compound; space group; theory; result
C5H5NCl2; P21/m; r²SCAN+rVV10; elastic constant C46 -0.8 GPa
Eu2RuH6; Fm-3m; r²SCAN; "elastic constant C11 110 GPa; elastic constant C12 29.5 GPa; elastic constant C44 29.4 GPa"
InSb2Se; Pm; r²SCAN+rVV10; "elastic constant C11 106 GPa; elastic constant C12 19.6 GPa; elastic constant C13 18.6 GPa; elastic constant C22 71.7 GPa; elastic constant C23 30.0 GPa; elastic constant C33 52.3 GPa"
Sc3RuAl3Ge2; P-62m; r²SCAN; "elastic constant C11 202 GPa; elastic constant C12 47.7 GPa; elastic constant C13 75.3 GPa; elastic constant C33 208 GPa; elastic constant C44 98.2 GPa"
CaRhPdSn; F-43m; r²SCAN; "elastic constant C11 121 GPa; elastic constant C12 108 GPa; elastic constant C44 44.1 GPa"
layered LCO; R-3m; r²SCAN+U; "elastic constant C11 406 GPa; elastic constant C12 106 GPa; elastic constant C13 65.7 GPa; elastic constant C33 246 GPa; elastic constant C44 69.0 GPa; elastic constant C14 -4.0 GPa"
La3Mg2Ag; P4/mmm; r²SCAN; "elastic constant C11 57.0 GPa; elastic constant C12 34.4 GPa; elastic constant C13 32.0 GPa; elastic constant C33 47.7 GPa; elastic constant C44 27.5 GPa; elastic constant C66 35.7 GPa"
potassium nitrate phase IV; Pnma; r²SCAN; "elastic constant C11 32.9 GPa; elastic constant C12 11.0 GPa; elastic constant C13 14.2 GPa; elastic constant C22 54.8 GPa; elastic constant C23 12.8 GPa; elastic constant C33 42.6 GPa"
CaMn(BO3)2; R-3; r²SCAN+U; elastic constant C15 -19.7 GPa
Zr5NbRu6; Immm; r²SCAN; "elastic constant C44 70.0 GPa; elastic constant C55 113 GPa; elastic constant C66 69.2 GPa"
barium selenate; P2_1/c; r²SCAN; "elastic constant C11 113 GPa; elastic constant C12 29.5 GPa; elastic constant C13 26.7 GPa; elastic constant C22 98.4 GPa; elastic constant C23 32.0 GPa; elastic constant C33 91.2 GPa"
Fe2Co2Al7; C2/m; r²SCAN; "elastic constant C44 98.3 GPa; elastic constant C55 105 GPa; elastic constant C66 112 GPa; elastic constant C15 -5.5 GPa; elastic constant C25 8.7 GPa; elastic constant C35 -8.7 GPa"